{"formula": "orthorhombic La3Si4", "sg": "Cmcm, orthorhombic", "xc": "r²SCAN", "interband ε2 at 3 eV": 14, "interband ε2 at 5 eV": 9.6}
{"formula": "orthorhombic MgScSnZn", "sg": "Pmmm, orthorhombic", "xc": "r²SCAN", "interband ε2 at 3 eV": 14, "interband ε2 at 5 eV": 9.3}